Formula & System & Theory & Remark & Result \\
\hline
MoCl₄* → MoCl₃* + Cl* on Mo(110) with 5.3 × 10¹⁴ Cl atoms/cm² present beforehand & 1.12 nm² of surface per periodic cell & harmonic transition-state theory on optB88-vdW//rev-vdW-DF2 & the same calculation in rev-vdW-DF2 missed its lab check on clean surfaces' barriers; the layer rearranges into a higher form than its reference, and a lower one may exist; it may split as it lands; may be too fast, as any rise to the separated fragments isn't counted; further bonds break past the saddle & log10 k_f(200 °C) in s⁻¹ 5.3; log10 k_f(300 °C) in s⁻¹ 6.6; log10 k_f(400 °C) in s⁻¹ 7.6 \\
P2(ads) → 2 P(ads) on mixed-terminated (Ni/Si) NiSi(111) & - & harmonic transition-state theory on rev-vdW-DF2 & this method missed its lab check on barriers & log10 k_f(200 °C) in s⁻¹ 8.3; log10 k_f(300 °C) in s⁻¹ 9.1; log10 k_f(400 °C) in s⁻¹ 9.6; log10 of the site-normalized backward rate constant in s⁻¹ at unit coverages, 300 °C 3.1 \\
reaction TiCpCl3* → Ti(cyclo[CCHCHCHCH])Cl3* + H* on Si-terminated C54-TiSi2(111) precovered with 8.8 Cl per nm² & 1.36 nm² of surface per periodic cell & harmonic transition-state theory on rev-vdW-DF2 & this method missed its lab check on clean surfaces' barriers; the surface itself rearranges; the layer rearranges into a lower form than its reference; the barrier may be too high, as the path starts above the reactants' lowest state; counts from the reactant's rearranged layer; the top may be too high, as its layer is in a higher form than the reactant's; the search may have missed a lower arrangement of the layer; may include a further rebuilding of the surface; may be too fast, as any rise to the separated fragments isn't counted & log10 k_f(200 °C) in s⁻¹ -12.7; log10 k_f(300 °C) in s⁻¹ -8.3; log10 k_f(400 °C) in s⁻¹ -5.2 \\
surface reaction Al(N(CH₃)₂)2(ads) + CuI(ads) → Al(N(CH₃)₂)2I(ads) + Cu(ads) on θ-CuAl₂(001) with Al termination & - & harmonic transition-state theory on optB88-vdW//rev-vdW-DF2 & the same calculation in rev-vdW-DF2 missed its lab check on barriers & log10(k_f/s⁻¹) at 200 °C, per site at unit coverages 6.3; log10(k_f/s⁻¹) at 300 °C, per site at unit coverages 7.2; log10(k_f/s⁻¹) at 400 °C, per site at unit coverages 7.9 \\
elementary step CH₂NH₂* → CH₂* + NH₂* on HfN(100) with mixed Hf/N termination & - & harmonic transition-state theory on r2SCAN+rVV10//rev-vdW-DF2 & the same calculation in rev-vdW-DF2 missed its lab check on barriers; the program warned about an electronic state & log10 k_f(200 °C) in s⁻¹ 4.7; log10 k_f(300 °C) in s⁻¹ 6.4; log10 k_f(400 °C) in s⁻¹ 7.6; log10 of the site-normalized backward rate constant in s⁻¹ at unit coverages, 300 °C 1.2 \\
elementary step cyclo[C(CHCH)CCHCHCH]* → cyclo[C(CCH)CCHCHCH]* + H* on the Ir(211) surface & - & harmonic transition-state theory on RPBE//rev-vdW-DF2 & - & log10 k_f(200 °C) in s⁻¹ 6.8; log10 k_f(300 °C) in s⁻¹ 8.0; log10 k_f(400 °C) in s⁻¹ 8.8; log10 of the site-normalized backward rate constant in s⁻¹ at unit coverages, 300 °C 4.2 \\
the reaction SiH2CH3* → CH3* + SiH2* on Co/Si-terminated CoSi2(110) & - & harmonic transition-state theory on rev-vdW-DF2 & this method missed its lab check on barriers & log10 k_f(200 °C) in s⁻¹ 0.5; log10 k_f(300 °C) in s⁻¹ 2.6; log10 k_f(400 °C) in s⁻¹ 4.1; log10 of the site-normalized backward rate constant in s⁻¹ at unit coverages, 300 °C 5.4 \\
CH₂CC* dissociation into CH₂* and C2* on Cu(111) & - & harmonic transition-state theory on RPBE//rev-vdW-DF2 & - & log10 k_f(200 °C) in s⁻¹ -9.1; log10 k_f(300 °C) in s⁻¹ -5.3; log10 k_f(400 °C) in s⁻¹ -2.6; log10 of the site-normalized backward rate constant in s⁻¹ at unit coverages, 300 °C 7.1 \\